Compound & Symmetry & System & Functional & Remark & Result \\
\hline
trigonal MoTaS$_{2}$Se$_{2}$ & P3m1, #156 & neutral sulfur monovacancy (VS) (next to 3 Mo), periodic cell with 24 atoms & LDA & - & DOS within ~0.4 eV of E$_{F}$ 0.467 states/eV per atom \\
hexagonal MoTaS$_{2}$Te$_{2}$ & P$\bar{6}$m2, #187 & neutral sulfur monovacancy (VS), periodic cell with 24 atoms & r2SCAN+rVV10 & doubtful & DOS within ~0.4 eV of E$_{F}$ 0.336 states/eV per atom \\
L12 Rh$_{3}$Ti & - & - & LAK & - & DOS within ~0.4 eV of E$_{F}$ 0.757 states/eV per atom \\
monoclinic Cu$_{2}$Li$_{3}$O$_{4}$ & C2/m, #12 & - & optB88-vdW & - & DOS within ~0.4 eV of E$_{F}$ 0.371 states/eV per atom; largest local magnetic moment (spin contribution) 0.000 μB \\